First-principles data

| Compound | Space group | System | Method | Remark | Result |
|---|---|---|---|---|---|
| monoclinic GaAlBN3 | Cm, monoclinic | at 16 GPa | r2SCAN+D3(BJ) | - | mean electron mass 0.56 m_e |
| hexagonal Ta2Ga | P6_3/mmc, hexagonal | - | SCAN | - | volume 16.4 Å³/atom |
| cubic ordered Ta0.5Nb0.5V2 | F-43m, cubic | - | DFT (PBEsol) | - | density of states within about 0.2 eV of the Fermi level 1.508 states/eV per atom |
| trigonal TiNiAl2 | P3m1, trigonal | - | DFT (PBE) | doubtful | density of states within about 0.2 eV of the Fermi level 0.528 states/eV per atom; Drude plasma energy (along c) 1.618 eV |
| monoclinic CrPdOSe | Pm, monoclinic | +1.6% uniaxial strain along [001], other dimensions held | DFT (LDA) | - | computed band gap 0.00 eV |
| Na2PdI6 | I4/mmm | - | DFT (r2SCAN) | - | energy of formation -0.79 eV/atom |
| GeSiN2O | P21 | - | GW (G0W0 from PBE) | - | computed band gap 5.72 eV |
| cubic CsRbAuInCl6 | F-43m, cubic | on the lattice of CsRbAgInCl6 | DFT (PBEsol) | - | mean distance to the nearest neighbour 2.771 Å; mean distance from the Au site to its 6 nearest neighbours 2.629 Å |